{"compound": "Sc6IrCo5", "space_group": "Cmmm, no. 65", "method": "SevenNet-0 (machine-learned potential)", "remark": "without LO-TO splitting", "top optical phonon [cm-1]": 261}